Calculated properties

rev-vdW-DF2 run on cyclic surface species [C(C(CH)(CH3))CCHC(CH3)(O)CHCH] on Ru(10-11) finished: net Bader charge on the adsorbate = -1.39 e, work function change on adsorption (one adsorbate per 1.59 nm²) = -0.74 eV, highest harmonic wavenumber of the adsorbate = 3041 cm-1